Ga3BN2Sb2 (space group Pm) was studied in rVV10, where its formation energy equals -0.09 eV per atom.
Cu2MgCl4 (space group #39) was studied in PBEsol+D3(BJ) (remark: doubtful: it includes the strain energy of another functional's geometry), where its formation energy equals -1.00 eV per atom.
Mo3B2 (space group #127) was studied in mBEEF, where its formation energy equals -0.32 eV per atom.
Ge2ZrSnO6 (space group #6) was studied in DFT-PBEsol, where its formation energy equals -1.88 eV per atom.
InGa5AsBi5 (space group #156) was studied in DFT (LDA) (remark: doubtful: it includes the strain energy of another functional's geometry), where its formation energy equals 0.01 eV per atom.
Within DFT-HSE06, HfNb2AlC2 (space group #194) (remark: doubtful: it includes the strain energy of another functional's geometry) is found to have a formation energy of -0.83 eV per atom.
Sc6PAs5 (space group #12) was studied in BEEF-vdW (remark: doubtful: it includes the strain energy of another functional's geometry), where its formation energy equals -1.36 eV per atom.
Within optB86b-vdW, RuPd4NiSi3 (space group #38) (remark: doubtful: it includes the strain energy of another functional's geometry) is found to have a formation energy of -0.55 eV per atom.
Within MACE-MPA-0+D3(BJ) (machine-learned potential), ScAu3O6 (space group #2) (remark: doubtful) is found to have a formation energy of -1.06 eV per atom.
Within DFT-r2SCAN, La3POS2 (space group #12) is found to have a formation energy of -2.51 eV per atom.
SrHg5P4 (space group #164) was studied in DFT-r2SCAN, where its formation energy equals -0.02 eV per atom.
Within DFT-r2SCAN, EuZnSbF (space group #129) (remark: doubtful: it includes the strain energy of another functional's geometry) is found to have a formation energy of -1.92 eV per atom.
sodium hexafluorotantalate (NaTaF6) (space group #132) was studied in SG4, where its formation energy equals -3.12 eV per atom.
Within DFT-r2SCAN, La4NiO8 (space group #65) is found to have a formation energy of -3.05 eV per atom.
Cs2Na3Br5 (space group #12) was studied in DFT-PBEsol, where its formation energy equals -1.75 eV per atom.
Within DFT-PBEsol, InGaSb2 (space group P-4m2) is found to have a formation energy of 0.03 eV per atom.
GaBNP (space group Cmm2) was studied in rVV10, where its formation energy equals -0.20 eV per atom.
Within DFT-HSE06, Co3GaGe2 (space group #191) (remark: doubtful: it includes the strain energy of another functional's geometry) is found to have a formation energy of -0.07 eV per atom.
Within DFT-PBEsol, VNi2Ga (space group #11) is found to have a formation energy of -0.29 eV per atom.
Within r2SCAN+rVV10, InB4P3Sb2 (space group #160) is found to have a formation energy of 0.11 eV per atom.
BaLaMnO4 (space group #107) was studied in DFT-PBEsol, where its formation energy equals -2.73 eV per atom.
LaAg5 (space group #216) was studied in r2SCAN+SOC, where its formation energy equals -0.19 eV per atom.
Within TM, Ti3VCrN5 (space group #160) (remark: doubtful: it includes the strain energy of another functional's geometry) is found to have a formation energy of -1.43 eV per atom.
Pb4N2HBr (space group #166) was studied in SevenNet-l3i5 (machine-learned potential), where its formation energy equals 0.27 eV per atom.